With r2SCAN+rVV10, we obtain for rhombohedral KYO₂ [R-3m] an incompressibility of 92 GPa.

With r²SCAN, we obtain for cubic Ti₂MnFe [Fm-3m] an incompressibility of 57 GPa.